Simulation summary

* unmodified TiN (100) surface, ordered monolayer of the thiol C11H22S (R-SH → RS* + ½ H2, R = undec-10-enyl), packing density 3.2 molecules/nm², 2 per supercell: rev-vdW-DF2 (remark: this kind of calculation missed its lab check; such tilts were far too large) average inclination of the tails to the substrate normal 54.5 °
* bare rutile SnO2(110), ordered monolayer of the phosphonic acid C6H2F5O3P (R-PO(OH)2 → RPO3H* + H*, R = pentafluorophenyl, H* on a surface anion), 3.11 molecules per nm², 2 per cell: rev-vdW-DF2 (remark: this kind of calculation missed its lab check; sensitive to the slab's thickness; such tilts were far too large; protons moved, so the layer isn't quite the equation's product) average inclination of the tails to the substrate normal 38 °
* unmodified niobium (110), ordered monolayer of the thiol C8H18S (R-SH → RS* + ½ H2, R = octyl), packing density 5.21 molecules/nm², 2 per supercell: rev-vdW-DF2 (remark: this kind of calculation missed its lab check; such tilts were far too large) average inclination of the tails to the substrate normal 29 °
* unmodified GaN (10-10) surface, ordered monolayer of the alcohol C18H38O (R-OH → RO* + H*, R = octadecyl, H* on a surface anion), packing density 4.06 molecules/nm², 2 per supercell: rev-vdW-DF2 (remark: this kind of calculation missed its lab check; such tilts were far too large) average inclination of the tails to the substrate normal 46 °
* bare CoSi2(111), ending in a Si-Co-Si trilayer, ordered monolayer of the carboxylic acid C19H38O2 (R-COOH → RCOO* + ½ H2, R = octadecyl), packing density 3.28 molecules/nm², 2 per supercell: rev-vdW-DF2 (remark: this kind of calculation missed its lab check; such tilts were far too large) average inclination of the tails to the substrate normal 55 °
* bare β-Mo2N-type tetragonal W2N(001), ordered monolayer of the thiol C6H6S (R-SH → RS* + ½ H2, R = phenyl), packing density 3.64 molecules/nm², 2 per supercell: rev-vdW-DF2 (remark: this kind of calculation missed its lab check; such tilts were far too large; a ring has leant over, and binds through its carbons) average inclination of the tails to the substrate normal 40.5 °
* bare Pt(111), ordered monolayer of the phosphonic acid C6H2F5O3P (R-PO(OH)2 → RPO3H* + ½ H2, R = pentafluorophenyl), 3.75 molecules per nm², 2 per cell: rev-vdW-DF2 (remark: this kind of calculation missed its lab check; such tilts were far too large; includes a rearrangement of the surface) average inclination of the tails to the substrate normal 9 °
* unmodified RuAl (110) surface, ordered monolayer of the phosphonic acid C7H9O3P (R-PO(OH)2 → RPO3H* + ½ H2, R = benzyl), packing density 3.99 molecules/nm², 2 per supercell: rev-vdW-DF2 (remark: this kind of calculation missed its lab check; r2SCAN+rVV10's magnetism here may be an artefact; such tilts were far too large) average inclination of the tails to the substrate normal 33 °
* unmodified titanium (0001), ordered monolayer of the thiol C6H6S (R-SH → RS* + ½ H2, R = phenyl), packing density 3.85 molecules/nm², 2 per supercell: rev-vdW-DF2 (remark: this kind of calculation missed its lab check; r2SCAN+rVV10's magnetism here may be an artefact; such tilts were far too large; a ring has leant over, and binds through its carbons; a packing with broken molecules is lower, so the layer may not last; without spin, though the layer may be magnetic) average inclination of the tails to the substrate normal 48.5 °
* unmodified iridium (111), ordered monolayer of the sulfonic acid C18H38O3S (R-SO3H → RSO3* + ½ H2, R = octadecyl), packing density 4.49 molecules/nm², 2 per supercell: rev-vdW-DF2 (remark: this kind of calculation missed its lab check; such tilts were far too large) average inclination of the tails to the substrate normal 39.5 °
* unmodified silver (111), ordered monolayer of the phosphonic acid C6H2F5O3P (R-PO(OH)2 → RPO3H* + ½ H2, R = pentafluorophenyl), packing density 3.97 molecules/nm², 2 per supercell: rev-vdW-DF2 (remark: this kind of calculation missed its lab check; such tilts were far too large) average inclination of the tails to the substrate normal 8.5 °
* unmodified NiAl (110) surface, ordered monolayer of the alkyne C6H10 (R-C≡CH → RCC* + ½ H2, R = butyl), packing density 3.46 molecules/nm², 2 per supercell: rev-vdW-DF2 (remark: this kind of calculation missed its lab check; such tilts were far too large) average inclination of the tails to the substrate normal 58 °
* bare ZrN(100), ordered monolayer of the thiol C6H6S (R-SH → RS* + ½ H2, R = phenyl), 4.77 molecules per nm², 2 per cell: rev-vdW-DF2 (remark: this kind of calculation missed its lab check; such tilts were far too large) average inclination of the tails to the substrate normal 35.5 °
* clean monoclinic WO3(001), ordered monolayer of the thiol C7H8S (R-SH → RS* + H*, R = benzyl, H* on a surface anion), packing density 3.69 molecules/nm², 2 per supercell: rev-vdW-DF2 (remark: this kind of calculation missed its lab check; such tilts were far too large; protons moved, so the layer isn't quite the equation's product) average inclination of the tails to the substrate normal 20 °